{"compound": "Y4IrTe2S", "space_group": "P2/m", "method": "r²SCAN+rVV10", "400–700 nm absorption cross section per volume of a sphere in water in the small-particle limit [μm²/μm³]": 9.8, "700–1350 nm absorption cross section per volume of a sphere in water in the small-particle limit [μm²/μm³]": 13}
{"compound": "Mg2PdSi2", "space_group": "P4/mbm", "method": "r2SCAN", "400–700 nm absorption cross section per volume of a sphere in water in the small-particle limit [μm²/μm³]": 11, "700–1350 nm absorption cross section per volume of a sphere in water in the small-particle limit [μm²/μm³]": 5.8}
{"compound": "Ca2Rh3CuGe4", "space_group": "P-4m2", "method": "r2SCAN", "400–700 nm absorption cross section per volume of a sphere in water in the small-particle limit [μm²/μm³]": 31, "700–1350 nm absorption cross section per volume of a sphere in water in the small-particle limit [μm²/μm³]": 3.9}
{"compound": "NbV2S", "space_group": "Cmcm", "method": "r2SCAN", "400–700 nm absorption cross section per volume of a sphere in water in the small-particle limit [μm²/μm³]": 11, "700–1350 nm absorption cross section per volume of a sphere in water in the small-particle limit [μm²/μm³]": 4.1}
{"compound": "Ni2ZnGa", "space_group": "P4/mmm", "method": "r2SCAN", "400–700 nm absorption cross section per volume of a sphere in water in the small-particle limit [μm²/μm³]": 27, "700–1350 nm absorption cross section per volume of a sphere in water in the small-particle limit [μm²/μm³]": 7.1}
{"compound": "PdSbSe3", "space_group": "P2_1/m", "method": "r²SCAN+rVV10", "400–700 nm absorption cross section per volume of a sphere in water in the small-particle limit [μm²/μm³]": 15, "700–1350 nm absorption cross section per volume of a sphere in water in the small-particle limit [μm²/μm³]": 5.8}
{"compound": "Li2FeRh3O8", "space_group": "R-3m", "method": "r²SCAN+U", "400–700 nm absorption cross section per volume of a sphere in water in the small-particle limit [μm²/μm³]": 3.5, "700–1350 nm absorption cross section per volume of a sphere in water in the small-particle limit [μm²/μm³]": 6.9}
{"compound": "RhPtP", "space_group": "F-43m", "method": "r2SCAN", "400–700 nm absorption cross section per volume of a sphere in water in the small-particle limit [μm²/μm³]": 17, "700–1350 nm absorption cross section per volume of a sphere in water in the small-particle limit [μm²/μm³]": 5.5}
{"compound": "TaS2", "space_group": "P6_3/mmc", "method": "r²SCAN+rVV10", "400–700 nm absorption cross section per volume of a sphere in water in the small-particle limit [μm²/μm³]": 5.2, "700–1350 nm absorption cross section per volume of a sphere in water in the small-particle limit [μm²/μm³]": 2.6}
{"compound": "EuIn2", "space_group": "P6_3/mmc", "method": "r2SCAN", "400–700 nm absorption cross section per volume of a sphere in water in the small-particle limit [μm²/μm³]": 12, "700–1350 nm absorption cross section per volume of a sphere in water in the small-particle limit [μm²/μm³]": 2.4}
{"compound": "BaLaPt8B2", "space_group": "P6/mmm", "method": "r2SCAN", "400–700 nm absorption cross section per volume of a sphere in water in the small-particle limit [μm²/μm³]": 14, "700–1350 nm absorption cross section per volume of a sphere in water in the small-particle limit [μm²/μm³]": 4.9}
{"compound": "PdPt3Cu2", "space_group": "Fddd", "method": "r2SCAN", "400–700 nm absorption cross section per volume of a sphere in water in the small-particle limit [μm²/μm³]": 14, "700–1350 nm absorption cross section per volume of a sphere in water in the small-particle limit [μm²/μm³]": 2.6}
{"compound": "VIr2Zn", "space_group": "P4/mmm", "method": "r2SCAN", "400–700 nm absorption cross section per volume of a sphere in water in the small-particle limit [μm²/μm³]": 11, "700–1350 nm absorption cross section per volume of a sphere in water in the small-particle limit [μm²/μm³]": 4.2}
{"compound": "Y6Ge2PTe3", "space_group": "C2/m", "method": "r²SCAN+rVV10", "400–700 nm absorption cross section per volume of a sphere in water in the small-particle limit [μm²/μm³]": 13, "700–1350 nm absorption cross section per volume of a sphere in water in the small-particle limit [μm²/μm³]": 4.4}
{"compound": "Sr2RhPd4Sn3", "space_group": "P-4m2", "method": "r2SCAN", "400–700 nm absorption cross section per volume of a sphere in water in the small-particle limit [μm²/μm³]": 29, "700–1350 nm absorption cross section per volume of a sphere in water in the small-particle limit [μm²/μm³]": 6.0}
{"compound": "Fe3Zn", "space_group": "Cmmm", "method": "r2SCAN", "400–700 nm absorption cross section per volume of a sphere in water in the small-particle limit [μm²/μm³]": 15, "700–1350 nm absorption cross section per volume of a sphere in water in the small-particle limit [μm²/μm³]": 4.3}
{"compound": "Y4SnSe2S", "space_group": "Imma", "method": "r²SCAN+rVV10", "400–700 nm absorption cross section per volume of a sphere in water in the small-particle limit [μm²/μm³]": 19, "700–1350 nm absorption cross section per volume of a sphere in water in the small-particle limit [μm²/μm³]": 15}
{"compound": "Ga5Al2", "space_group": "C2/c", "method": "r2SCAN", "400–700 nm absorption cross section per volume of a sphere in water in the small-particle limit [μm²/μm³]": 3.9, "700–1350 nm absorption cross section per volume of a sphere in water in the small-particle limit [μm²/μm³]": 1.4}
{"compound": "NbWS4", "space_group": "Pm", "method": "r²SCAN+rVV10", "400–700 nm absorption cross section per volume of a sphere in water in the small-particle limit [μm²/μm³]": 2.8, "700–1350 nm absorption cross section per volume of a sphere in water in the small-particle limit [μm²/μm³]": 4.4}
{"compound": "Li3Mg13", "space_group": "Amm2", "method": "r2SCAN", "400–700 nm absorption cross section per volume of a sphere in water in the small-particle limit [μm²/μm³]": 5.9, "700–1350 nm absorption cross section per volume of a sphere in water in the small-particle limit [μm²/μm³]": 1.5}
{"compound": "NbVW4", "space_group": "P4/mmm", "method": "r2SCAN", "400–700 nm absorption cross section per volume of a sphere in water in the small-particle limit [μm²/μm³]": 11, "700–1350 nm absorption cross section per volume of a sphere in water in the small-particle limit [μm²/μm³]": 4.2}
{"compound": "Ta5Mo2", "space_group": "P-1", "method": "r2SCAN", "400–700 nm absorption cross section per volume of a sphere in water in the small-particle limit [μm²/μm³]": 13, "700–1350 nm absorption cross section per volume of a sphere in water in the small-particle limit [μm²/μm³]": 4.8}
{"compound": "La3Ir8In", "space_group": "R3m", "method": "r2SCAN", "400–700 nm absorption cross section per volume of a sphere in water in the small-particle limit [μm²/μm³]": 13, "700–1350 nm absorption cross section per volume of a sphere in water in the small-particle limit [μm²/μm³]": 2.9}
{"compound": "Zr6ZnTe2", "space_group": "P-62m", "method": "r2SCAN", "400–700 nm absorption cross section per volume of a sphere in water in the small-particle limit [μm²/μm³]": 15, "700–1350 nm absorption cross section per volume of a sphere in water in the small-particle limit [μm²/μm³]": 4.4}
{"compound": "Fe5Rh2Pt", "space_group": "I4/mmm", "method": "r2SCAN", "400–700 nm absorption cross section per volume of a sphere in water in the small-particle limit [μm²/μm³]": 13, "700–1350 nm absorption cross section per volume of a sphere in water in the small-particle limit [μm²/μm³]": 5.1}
{"compound": "Hf3NiRh2Al3", "space_group": "P-62m", "method": "r2SCAN", "400–700 nm absorption cross section per volume of a sphere in water in the small-particle limit [μm²/μm³]": 12, "700–1350 nm absorption cross section per volume of a sphere in water in the small-particle limit [μm²/μm³]": 4.2}
{"compound": "Mg2PdCu", "space_group": "P4/mmm", "method": "r2SCAN", "400–700 nm absorption cross section per volume of a sphere in water in the small-particle limit [μm²/μm³]": 25, "700–1350 nm absorption cross section per volume of a sphere in water in the small-particle limit [μm²/μm³]": 1.7}
{"compound": "In7Sn3", "space_group": "C2/m", "method": "r2SCAN", "400–700 nm absorption cross section per volume of a sphere in water in the small-particle limit [μm²/μm³]": 7.1, "700–1350 nm absorption cross section per volume of a sphere in water in the small-particle limit [μm²/μm³]": 1.6}
{"compound": "Pt5In", "space_group": "Cmmm", "method": "r2SCAN", "400–700 nm absorption cross section per volume of a sphere in water in the small-particle limit [μm²/μm³]": 14, "700–1350 nm absorption cross section per volume of a sphere in water in the small-particle limit [μm²/μm³]": 3.3}
{"compound": "SrZn2Si2", "space_group": "I4/mmm", "method": "r2SCAN", "400–700 nm absorption cross section per volume of a sphere in water in the small-particle limit [μm²/μm³]": 9.4, "700–1350 nm absorption cross section per volume of a sphere in water in the small-particle limit [μm²/μm³]": 5.0}
{"compound": "AgNi2S3", "space_group": "P-3m1", "method": "r2SCAN", "400–700 nm absorption cross section per volume of a sphere in water in the small-particle limit [μm²/μm³]": 16, "700–1350 nm absorption cross section per volume of a sphere in water in the small-particle limit [μm²/μm³]": 4.0}
{"compound": "Sr8Cu3In4N5", "space_group": "Immm", "method": "r2SCAN", "400–700 nm absorption cross section per volume of a sphere in water in the small-particle limit [μm²/μm³]": 15, "700–1350 nm absorption cross section per volume of a sphere in water in the small-particle limit [μm²/μm³]": 4.2}